| Crystal | Symmetry | Case | Theory | Remark | Result |
|---|---|---|---|---|---|
| β-ZrF4(-111) | - | reaction Zr(HCOO)* + 3 F* → Zr vacancy + ZrF3(HCOO)(g) at a top Zr atom (originally bonded to 6 F), 1.80 nm² cell | HSE06-D3(BJ)//r²SCAN+rVV10 | not checked against measurements | desorption energy of the etching product 2.52 eV |
| gaseous GaC12H27O3 in the saturated vapor over solid Ga2(OtBu)6 | - | molecular crystal, space group P-1, 1 formula unit per primitive cell, hypothetical packing copied from the In analogue, an ordered model of a disordered crystal | rev-vdW-DF2 | this method missed its lab check on differences between like compounds; melting and decomposition are ignored; this method overstates metal-organics' vapor pressures, on average over tenfold; this functional's sublimation energies depend on the pseudopotentials | mole fraction at the temperature giving a vapor pressure of 1 Torr 0.0035 |
| α-cristobalite SiO2(101) with 4.9 NH2 per nm² | - | band of the wag of NH2 bonded to Hf and Si (the higher in wavenumber of 2 such; one mode per cell) at the reacting site after the step N-H* + HfCl4 → N-HfCl3* + HCl, 1.6 nm² cell | PBEsol | not checked against measurements; one of several forms of this termination; the product may have lower forms; rough, from few k-points | absolute IR intensity A per cell (E ∥ surface, both directions summed) 210 km/mol |
| thermal ALD of molybdenum films on Mo(110) from MoOCl3, with B2H6 as the second reactant | - | doses: 10 Pa for 2 s then 100 Pa for 10 s, with 5 s purges | a mean-field microkinetic model on rev-vdW-DF2 (worse than guessing on published processes) | this model missed its lab check; by-products leave only because the model's crowding weakens their binding; self-limited growth, with solid MoB2 favoured | net growth per cycle of molybdenum at a deposition temperature of 100 °C 0.40 atoms/nm² |
| aluminum nitride (AlN) | P63mc, hexagonal | I2 stacking fault on (0001), hole concentration 10×10²⁰ cm⁻³ | LDA on r²SCAN geometries | not checked against measurements | fault energy per unit area 198 mJ/m² |
| InGaZnO4 (amorphous) | - | O atom (bonded to 1 In and 3 Ga at 1.87 to 2.38 Å), undefected host, quenched structure no. 5 | HSE06 on r²SCAN geometries | such values missed their lab check; a learned potential made the glass | electric quadrupole coupling constant C_Q of the O-17 nucleus 2.66 MHz |
| alpha-Al2O3 | - | selenium on the oxygen site (Se_O), net spin 1 μB at charge +3 and 0 μB at charge +2, in a metastable form at charge +3 and +2 | DD-r²SCAN | one charge is never the lowest (negative U); one vibration describes it poorly; other motions may carry the capture; such barriers missed their lab check, and real ones can be far lower | nonradiative hole capture barrier in the Marcus approximation, charge state +2 before capture 0.18 eV |
| amorphous Si3N4 with 4.3 NH2 and 4.3 NH per nm² | - | MoO2Cl2 adsorbed on a full inhibitor layer of hexafluoroacetylacetone (enol) (bound by Hhfac + NH2* → C5HO2F6* + NH3; 1.7 per nm²), less one molecule per cell,, 1.16 nm² cell, gas at 10 Pa | transition-state theory on rev-vdW-DF2//r²SCAN+rVV10 | not checked against measurements; one patch of a glass that a learned potential made; the slab has a lower form; with estimated vibrations | log10 of the equilibrium fractional coverage by the intact molecule at 400 °C, ignoring reactions -6.9 |